Computed values

We ran DFT-LDA on RuCr3Mo2Mn2 [#47] (remark: doubtful: it includes the strain energy of another functional's geometry) and found that its E_form is 0.16 eV atom⁻¹.
We ran r2SCAN meta-GGA on Ca4Bi4O8IBr3 [Cm] (-1.5% biaxial strain in the (010) plane, other dimensions held) and found that its average electron effective mass is 0.63 mₑ.